Calculated properties

Q: What does RPBE on rescaled r2SCAN geometries give for an extra O atom in amorphous Ni50Zr50 (mean over cells, most stable site half filled in equilibrium with ideal triplet O2 gas) (remark: not checked against measurements; a site's energy may be too low, if the glass itself settled; a most stable site has a host atom moved to another place, and a lower one may have been missed; a learned potential made the glass)?
A: The lg(p_gas/bar) at 25 °C is -142.6, the lg(p_gas/bar) at 100 °C is -112.1 and the lg(p_gas/bar) at 400 °C is -58.1.

Task: estimate the PBEsol on rescaled r2SCAN geometries result for an added bromine atom in amorphous W2N (average over simulation cells, lowest-energy site half occupied, in equilibrium with Br2 treated as an ideal gas) (remark: not checked against measurements; the glass itself settled at a site, which makes this unsure; a most stable site has a host atom moved to another place, and a lower one may have been missed; a site's energy may be too low, if the glass itself settled; a learned potential made the glass).
Answer: lg(p_gas/bar) at 25 °C 32.8, lg(p_gas/bar) at 100 °C 28.1 and lg(p_gas/bar) at 400 °C 19.7

Task: estimate the DFT-r2SCAN result for an added fluorine atom in amorphous Mo2C (average over simulation cells, lowest-energy site half occupied, in equilibrium with F2 treated as an ideal gas) (remark: not checked against measurements; a site's energy may be too low, if the glass itself settled; a most stable site has a host atom moved to another place, and a lower one may have been missed; a learned potential made the glass).
Answer: lg(p_gas/bar) at 25 °C -60.0, lg(p_gas/bar) at 100 °C -46.1 and lg(p_gas/bar) at 400 °C -21.8